Simulation summary

Q: What does r²SCAN give for the (110) surface plane of Rb₃Au₇ [Cmmm, #65]?
A: The adsorption energy of H by r2SCAN is -0.56 eV, the adsorption energy of OOH by r2SCAN is 2.94 eV and the adsorption energy of H less that of OOH by r2SCAN is -3.50 eV.

Task: estimate the r²SCAN result for La3Mn4Sn4 [Immm].
Answer: volume 24.8 Å³ per atom